Calculated properties

* hydroxylated monoclinic HfO2(-111), with 2.3 terminal OH and 2.3 bridging OH per nm², reaction O-[C3H9Si]* + Ru(EtCp)2 → O-Ru(EtCp)* + [C3H9Si]EtCp (Ru(EtCp)2 = bis(ethylcyclopentadienyl)ruthenium) at a full inhibitor layer of (dimethylamino)trimethylsilane (bound by SiMe3(NMe2) + H* → SiC3H9* + C2H7N; 3.1 per nm²), 1.31 nm² cell: optB88-vdW//r2SCAN+rVV10 (remark: not checked against measurements; from a constrained structure, not a true saddle) E_TS relative to the separated reactants 5.15 eV
* bare Cu(111) slab, reaction Ru(EtCp)(dmpd) → C14H19Ru* + H* (by C-H scission; Ru(EtCp)(dmpd) = (2,4-dimethylpentadienyl)(ethylcyclopentadienyl)ruthenium) at a full inhibitor layer of 3-hexyne (bound by hexyne → C6H9* + ½ H2; 2.7 per nm²), less one molecule per cell,, 1.48 nm² cell, gas at 10 Pa: transition-state theory on rev-vdW-DF2//r2SCAN+rVV10 (remark: not checked against measurements; an unconfirmed saddle; assumes that the H is carried off; the inhibitors move aside, over an unknown barrier; with estimated vibrations) common logarithm of the net per-site reaction rate in s⁻¹ at 150 °C, competition from other reactions ignored -10.7, common logarithm of the net per-site reaction rate in s⁻¹ at 250 °C, competition from other reactions ignored -8.8, common logarithm of the net per-site reaction rate in s⁻¹ at 350 °C, competition from other reactions ignored -7.5
* bare Ru(0001) slab, reaction [C5H14NSi]* + HfCp2Me2 → Me* + [C5H14NSi]Hf(C5H5)2Me* (HfCp2Me2 = bis(cyclopentadienyl)dimethylhafnium) at a full inhibitor layer of (dimethylamino)trimethylsilane (bound by SiMe3(NMe2) → SiC5H14N* + ½ H2; 1.9 per nm²), less one molecule per cell,, 1.57 nm² cell, gas at 10 Pa: transition-state theory on optB88-vdW//r2SCAN+rVV10 (remark: not checked against measurements; from a constrained structure, not a true saddle; with estimated vibrations) log10 of the forward rate constant from the adsorbed state (s⁻¹) at 250 °C -8.3
* clean TiN(100), reaction ZrCp(NMe2)3 → Zr(C5H5)(NMe2)2* + NMe2* (ZrCp(NMe2)3 = (cyclopentadienyl)tris(dimethylamido)zirconium) at a full inhibitor layer of butanethiol (bound by BuSH → C4H9S* + ½ H2; 5.6 per nm²), 1.78 nm² cell: r2SCAN+rVV10 (remark: not checked against measurements; a surface atom is drawn up, over an unknown barrier; from a constrained structure, not a true saddle; its electronic state is in doubt; the inhibitors move aside, over an unknown barrier; the reference layer relaxed to a lower form) E_TS relative to the separated reactants 5.31 eV, activation barrier from the adsorbed state 5.86 eV, E_TS(inhibited) − E_TS(uninhibited), each at its best site 6.95 eV
* bare W(110) slab, reaction [C6H5O]* + HfCl4 → Cl* + [C6H5O]HfCl3* at a full inhibitor layer of phenol (bound by phenol → C6H5O* + ½ H2; 2.7 per nm²), 1.48 nm² cell: optB88-vdW//r2SCAN+rVV10 (remark: not checked against measurements; the top may be a constrained point on the way into the layer) E_TS relative to the separated reactants -0.67 eV
* a-SiO2 (4.1 OH/nm²), reaction O-H* + Ru(EtCp)2 → O-Ru(EtCp)* + EtCpH (Ru(EtCp)2 = bis(ethylcyclopentadienyl)ruthenium) at a full inhibitor layer of (dimethylamino)dimethyl(octyl)silane (bound by SiMe2(nOct)(NMe2) + H* → SiC10H23* + C2H7N; 2.8 per nm²), 1.45 nm² cell, gas at 10 Pa: transition-state theory on optB88-vdW//r2SCAN+rVV10 (remark: not checked against measurements; from a constrained structure, not a true saddle; one patch of a glass that a learned potential made; the slab has a lower form; with estimated vibrations) log10 of the forward rate constant from the adsorbed state (s⁻¹) at 250 °C -64.5